DFT results

Q: What does r2SCAN+rVV10 give for an interstitial platinum atom (Pt_{i}) in galena (lead(II) sulfide) (Fm-3m, #225)?
A: The d_min(Pt–S), q = 0 is 2.31 Å.